compound & symmetry & case & functional & remark & surface energy γ [J/m^2] \\
\hline
Ta$_{7}$W$_{5}$ & Cmmm & (2 0 1) surface & r2SCAN & - & 2.96 \\
NdCd$_{6}$ & I4/mmm & (1 0 0) surface & r2SCAN & - & 0.72 \\
Sc$_{3}$Ge$_{2}$S & Immm & (0 1 0) surface & r2SCAN & - & 0.78 \\
ScZr4Te8 & R-3m & (01-15) surface & r2SCAN & - & 0.38 \\
NdRh3H6 & Cm & (001) surface & r2SCAN & perhaps lowered by a distortion & 0.77 \\
CaCu5-type YCo$_{5}$ & - & (21$\bar{3}$2) surface & r2SCAN & - & 2.10 \\
Sc$_{2}$ZrCo$_{9}$ & R$\bar{3}$m & (0001) surface & r2SCAN & - & 2.05 \\
PbBi2Nb2O9 & I4/mmm & (101) surface & r2SCAN & perhaps lowered by a distortion & 0.73 \\
Na2GeTeO6 & P-31c & (0001) surface & r2SCAN & - & 0.37 \\
Sr$_{5}$Sn$_{2}$P$_{6}$ & Pbam & (0 1 0) surface & r2SCAN+rVV10 & - & 0.83 \\
ScPt$_{2}$In$_{2}$ & P$\bar{3}$m1 & (11$\bar{2}$0) surface & r2SCAN+rVV10 & - & 1.46 \\
LiLuF4 & I41/a & (100) surface & r2SCAN & - & 0.73 \\
Ga$_{2}$Ti$_{7}$O$_{6}$ & C2/m & (4 0 $\bar{1}$) surface & r2SCAN & - & 1.30 \\
La$_{4}$SiO$_{2}$ & Cmcm & (0 2 1) surface & r2SCAN & perhaps lowered by a distortion & 0.70 \\
Ta$_{2}$Nb$_{3}$Mo$_{2}$ & R$\bar{3}$m & (20$\bar{2}$5) surface & r2SCAN & - & 2.85 \\
Cu$_{2}$MgGeSeS$_{3}$ & Cm & (0 0 1) surface & r2SCAN & may be polar & 1.07 \\
CaMgNi4 & F-43m & (110) surface & r2SCAN & - & 1.52 \\
CaLaZn10 & Pmmm & (120) surface & r2SCAN & - & 1.08 \\
Ag2HgGeTe4 & I-4 & (110) surface & r2SCAN & - & 0.30 \\
Sr₂MgUO₆ & P2₁/c, No. 14 & (011) surface & r2SCAN & - & 1.14 \\
tau-boride Hf$_{2}$Co$_{21}$B$_{6}$ & - & (1 1 0) surface & r2SCAN & - & 2.72 \\
YPd2In & P63/mmc & (10-12) surface & r2SCAN & - & 1.21 \\
Ca$_{4}$HfN$_{4}$ & P$\bar{1}$ & (0 1 $\bar{1}$) surface & r2SCAN & - & 1.07 \\
Li$_{2}$CuSb & F$\bar{4}$3m & (1 1 1) surface & r2SCAN+rVV10 & may be polar & 0.74 \\